{"formula": "(11-20) rhombohedral Cd2In2O5 surface", "sg": "R3m", "case": "7.1 Å film", "xc": "PBEsol", "electron affinity χ [eV]": 5.19}
{"formula": "(11-20) hexagonal K6AsBi surface", "sg": "P-6m2", "case": "5.9 Å film", "xc": "r²SCAN", "electron affinity χ [eV]": 1.76}
{"formula": "W2S3Te", "case": "two-dimensional crystal", "xc": "HSE06", "remark": "doubtful", "electron affinity χ [eV]": 4.13}
{"formula": "monoclinic SnGeSe2", "sg": "P2_1/c", "case": "two-dimensional crystal, 2 layers", "xc": "rVV10", "electron affinity χ [eV]": 3.67}
{"formula": "LaTl5S4", "sg": "C2/m", "case": "(100) surface, 16.6 Å film", "xc": "HSE06", "electron affinity χ [eV]": 3.36}
{"formula": "(010) monoclinic NaPSe3 surface", "sg": "C2/m", "case": "7.7 Å film", "xc": "HSE06", "electron affinity χ [eV]": 2.99}
{"formula": "monoclinic CaGeO3 (calcium metagermanate)", "sg": "C2/c", "case": "(001)-oriented surface, 10.7 Å film", "xc": "PBEsol", "electron affinity χ [eV]": 3.00}
{"formula": "(001) triclinic KGeTe3 surface", "sg": "P-1", "case": "13.0 Å film", "xc": "r²SCAN", "electron affinity χ [eV]": 3.18}
{"formula": "(001) monoclinic ScSbO4 surface", "sg": "P2_1/c", "case": "7.9 Å film", "xc": "SCAN+rVV10", "electron affinity χ [eV]": 4.50}
{"formula": "Cu2ZrS3", "case": "two-dimensional crystal", "xc": "PBEsol", "electron affinity χ [eV]": 4.72}
{"formula": "(010) monoclinic CaScCuSe3 surface", "sg": "P2_1/m", "case": "7.7 Å film", "xc": "HSE06", "electron affinity χ [eV]": 3.23}
{"formula": "CdSnO3", "sg": "R3c", "case": "(11-20) surface, 8.3 Å film", "xc": "HSE06", "electron affinity χ [eV]": 5.23}